formula  symmetry  case  method  remark  defect formation energy [eV]
W2Rh3Zn  P4/mmm  neutral vacancy on the zinc sublattice (V(Zn)), 24-atom cell, from the pure elements  r2SCAN+SOC  doubtful: it includes the strain energy of another functional's geometry  2.4
TiTaCN  R3m  neutral boron at an interstitial site (B(i)), 28-atom cell, from the pure elements  PET-MAD-S 1.6 (machine-learned potential)  -  3.3